DFT results

Calculations on In incorporated on the Sn sublattice (site 1 of 2) in Sn$_2$GeSi$_{11}$ (Cm) (1 of 6 replaced) with r2SCAN meta-GGA yield a ΔE$_{sub}$ of 0.35 eV.

Calculations on a neutral Cd antisite on the Te site (next to 4 Cd) in Cd$_3$ZnS$_2$Te$_2$ (P3m1) (32-atom simulation cell, with respect to the elemental phases) with r2SCAN+rVV10 yield a ΔE$_f$ of 2.94 eV.

With HSE06 hybrid DFT, we obtain for MoIr$_7$ intermetallic (Fm$\bar{3}$m) a density of states within about 0.4 eV of the Fermi energy of 0.562 states/eV per atom.

Calculations on a neutral C vacancy (site 2 of 4) in Ge2Si3C2 (Cm) (42-atom cell, from the pure elements) with PET-OMat-S (machine-learned potential) yield a ΔE$_f$ of -0.35 eV.

Calculations on Ag incorporated on the Ir sublattice in Ca$_2$La$_2$Ir intermetallic (P2/m) (1 of 6 replaced) with r2SCAN+SOC (remark: doubtful: it includes the strain energy of another functional's geometry) yield a ΔE$_{sub}$ of 1.90 eV.

Calculations on the (11$\bar{2}$0) surface plane of BeCd$_3$S$_2$Te$_2$ (R3m) (film thickness 6.3 Å) with GGA-PBEsol yield an E$_{surf}$ of 0.33 J/m^2.

With PBEsol+DMFT, we obtain for Mo incorporated on the vanadium sublattice in sodium niobium vanadium sulfide (Na$_2$NbVS$_4$) (P$\bar{6}$m2) (1 of 4 replaced) a largest paramagnetic-state d-shell local moment at long times of 0.658 Bohr magnetons and a largest instantaneous d-shell moment m$_{inst}$ of 1.906 Bohr magnetons.

Calculations on Zr$_3$MoVRuSi$_3$ (Pm) with rSCAN yield a density of states within about 0.4 eV of the Fermi energy of 0.523 states/eV per atom, a spin polarization P close to the Fermi level of -26.39 % and a maximum spin magnetic moment on a single atom of 1.822 Bohr magnetons.

Calculations on a neutral Si vacancy (site 6 of 12) in GeSi12C3 (P1) (32-atom cell, from the pure elements) with HSE06 hybrid DFT (remark: doubtful: it includes the strain energy of another functional's geometry) yield a ΔE$_f$ of 1.80 eV.

With HSE06 hybrid DFT, we obtain for the (1 1 0) surface plane of Sr$_3$Mg$_2$Au$_3$Sn intermetallic (Amm2) (film thickness 8.2 Å) a WF of 2.88 eV.

With r2SCAN meta-GGA, we obtain for Te incorporated on the Sb sublattice in Ga$_2$AlPSb$_2$ (Cm) (1 of 10 replaced) a unit-cell edge length a of 7.241 Å, a lattice parameter b of 12.68 Å, a lattice parameter c of 4.181 Å, a ⟨d⟩ from the doped site to its 4 NNs of 2.745 Å and a volume change per atom of 1.322 %.

With HISS, we obtain for vanadium zinc nitride (V$_2$ZnN) (P6$_3$/mmc) a density of states within about 0.2 eV of the Fermi energy of 0.470 states/eV per atom.

Calculations on Ti3Nb2Al2 (R-3m) with PET-OMat-S (machine-learned potential) (remark: without LO-TO splitting) yield an ω$_{max}$(Γ) of 318 cm^-1.

Calculations on the (1 1 0) surface plane of AuInSn intermetallic (F$\bar{4}$3m) (film thickness 7.0 Å) with HSE06 hybrid DFT yield a density of states within about 0.2 eV of the Fermi energy of 0.534 states/eV per atom.

Calculations on the (010) surface of NiAgIn2 (Imm2) (4.3 Å film) with PET-OMat-S (machine-learned potential) (remark: doubtful: the cells may differ in a second way, such as a distortion that only some of them made, so their differences needn't come from the stated change) yield an E$_{surf}$ of 0.67 J/m^2.

Calculations on Cd substituting for Nb in NbIr (P4/mmm) (1 in 16) with r2SCAN meta-GGA yield a density of states within about 0.4 eV of the Fermi energy of 0.768 states/eV per atom.